First-principles data

amorphous SiO2 with 4.1 OH per 100 Å² of surface, reaction [CHO2]* + HfCl4 → Cl* + [CHO2]HfCl3 at a full inhibitor layer of HCOOH (bound by HCOOH + OH* → CHO2* + H2O; 4.1 per nm²), supercell area 1.45 nm², p_gas = 10 Pa | transition-state theory on HSE06-D3(BJ)//r2SCAN+rVV10 (remark: not checked against measurements; from a constrained structure, not a true saddle; one patch of a glass that a learned potential made; the slab has a lower form; with estimated vibrations) | Arrhenius activation energy of the reaction from the adsorbed state at 250 °C 1.43 eV | base-10 logarithm of the unimolecular rate constant from the adsorbed state in s⁻¹ at 250 °C -0.7 | log10 of the rate constant of the reverse reaction in s⁻¹ at 250 °C 3.2 | log10 of the reaction probability per impingement at T = 250 °C -6.2